Simulation summary

With r2SCAN+rVV10, we obtain for triclinic W₃Se₂Br₂ [P1̄, triclinic] a net spin moment of 0.00 μB/atom.
Calculations on tetragonal Ni₄SiP [P4/mmm, tetragonal] with DFT-r2SCAN (remark: the magnetic order is undecided) yield a net spin moment of 0.04 μB/atom.
Calculations on orthorhombic CaScO₄B [Pnma, orthorhombic] with DFT-r2SCAN yield a net spin moment of 0.00 μB/atom.
Calculations on orthorhombic PdLa [Pnma, orthorhombic] with DFT-r2SCAN yield a net spin moment of 0.00 μB/atom.
Calculations on cubic NbAg₃S₄ [P4̄3m, cubic] with r2SCAN+rVV10 yield a net spin moment of 0.00 μB/atom.
Calculations on ZrTe2Se [P21/m] with rev-vdW-DF2 yield a net spin moment of 0.00 μB/atom.
Calculations on tetragonal tantalum phosphide (TaP) [I4₁md, tetragonal] with r2SCAN+rVV10 yield a net spin moment of 0.00 μB/atom.
Calculations on orthorhombic SiNI [Pca2₁, orthorhombic] with r2SCAN+D4 yield a net spin moment of 0.00 μB/atom.
With r2SCAN+rVV10, we obtain for orthorhombic potassium trichlorostannate (KSnCl₃) [Cmc2₁, orthorhombic] a net spin moment of 0.00 μB/atom.
With DFT-r2SCAN, we obtain for rhombohedral GaAcO₃ [R3̄c, rhombohedral] a net spin moment of 0.00 μB/atom.
With DFT-r2SCAN, we obtain for monoclinic sodium cuprate(III) (NaCuO₂) [C2/m, monoclinic] a net spin moment of 0.00 μB/atom.
With DFT-PBE, we obtain for cubic Os₂P [Fm3̄m, cubic] a net spin moment of 0.00 μB/atom.
With DFT-PBEsol, we obtain for monoclinic ReW₃GeAs₅ [Cm, monoclinic] a net spin moment of 0.00 μB/atom.
Calculations on ThNi2 [P4/nmm] with DFT-PBE yield a net spin moment of 0.00 μB/atom.
Calculations on tetragonal Cu₄Zr₃Si₆ [I4/mmm, tetragonal] with DFT-r2SCAN yield a net spin moment of 0.00 μB/atom.
Calculations on Zr3N4 [P2/c] with DFT-r2SCAN yield a net spin moment of 0.00 μB/atom.
Calculations on tetragonal MgK₂As₂O₇ [P4̄2₁m, tetragonal] with DFT-r2SCAN yield a net spin moment of 0.00 μB/atom.
With DFT-r2SCAN, we obtain for YSF [P63/mmc] a net spin moment of 0.00 μB/atom.
With DFT-r2SCAN, we obtain for cubic Rh₂Ra [Fd3̄m, cubic] (remark: the magnetic order is undecided) a net spin moment of 0.14 μB/atom.
With r2SCAN+rVV10, we obtain for defect chalcopyrite cadmium gallium selenide [I4̄, tetragonal] a net spin moment of 0.00 μB/atom.
Calculations on orthorhombic PbRu₂La₂ [Cmmm, orthorhombic] with DFT-r2SCAN (remark: the magnetic order is undecided) yield a net spin moment of 0.00 μB/atom.
Calculations on tetragonal Sn₂Pt₂La [P4/nmm, tetragonal] with DFT-r2SCAN yield a net spin moment of 0.00 μB/atom.
With DFT-r2SCAN, we obtain for diaspore (aluminum oxyhydroxide) a net spin moment of 0.00 μB/atom.
With r2SCAN+rVV10, we obtain for Cu2MgGeTe4 [I-4] a net spin moment of 0.00 μB/atom.
Calculations on trigonal Zn₂SbI [P3̄m1, trigonal] with r2SCAN+D4 yield a net spin moment of 0.00 μB/atom.
Calculations on NaTc3Rh3P4 [P-6m2] with DFT-PBEsol yield a net spin moment of 0.00 μB/atom.
Calculations on hexagonal AlPdSm [P6̄2m, hexagonal] with DFT-r2SCAN (remark: 4f moments left out) yield a net spin moment of 0.00 μB/atom.
Calculations on hexagonal HfCuLa₃S₇ [P6₃, hexagonal] with DFT-r2SCAN (remark: the magnetic order is undecided) yield a net spin moment of 0.01 μB/atom.
With DFT-r2SCAN, we obtain for tetragonal zirconia (ZrO₂) [P4₂/nmc, tetragonal] a net spin moment of 0.00 μB/atom.
With r2SCAN+rVV10, we obtain for monoclinic uranyl metaborate (UB₂O₆) [C2/c, monoclinic] a net spin moment of 0.00 μB/atom.
Calculations on HgCdO2 [C2/m] with r2SCAN+rVV10 yield a net spin moment of 0.00 μB/atom.
Calculations on tetragonal Pt₃La [I4₁/amd, tetragonal] with DFT-r2SCAN yield a net spin moment of 0.00 μB/atom.